Pb₂AlTaO₆ in Fm3̄m
functional: PBEsol
density ρ: 9.938 g/cm^3
mean nearest-neighbor separation: 2.100 Å
unit cell dimension a: 7.830 Å
⟨dNN⟩ (Pb site, 12-fold coordination): 2.769 Å

Ni₃Cu₃Sn₂ in Pmm2
functional: PBE
ΔHf: -0.07 eV per atom

Ta₅NbV₂C₈ in P2/m
functional: SCAN
remark: doubtful: it includes the strain energy of another functional's geometry
ΔHf: -0.57 eV per atom

PtNiGeSi in Pmn2₁, +3% uniaxial strain parallel to [010]
functional: PBE
density of electronic states g(E) within roughly 0.2 eV on either side of the Fermi level: 0.318 states/eV per atom
strain energy: 3.998 meV/atom
stress along the uniaxial loading direction (positive for tension): 2.926 GPa